r2SCAN meta-GGA gives a random alloy of Ti0.875Zr0.125O2 in Pbca a mean nearest neighbour distances (Ti–O) of 1.97 Å and a mean nearest neighbour distances (Zr–O) of 2.08 Å. HSE06 hybrid DFT predicts that O(i)-O(i) in C-type yttrium sesquioxide (remark: O_i–O_i(-4) is lower with its parts further apart; shallow levels aren't counted) has a lowest stable charge of -4 e. r2SCAN meta-GGA predicts that a (102) slab of Zn4O3S in I-42m (Zn termination above Zn2O3S, from the bulk band edges) has an ionization energy of 6.23 eV. r2SCAN with HSE06 band edges predicts that the point defect V(Sr) in TiSrN2 in P4/nmm (remark: further charges may be stable) has a unpaired electrons (charge +1) of 1 and a unpaired electrons (charge -2) of 0.00.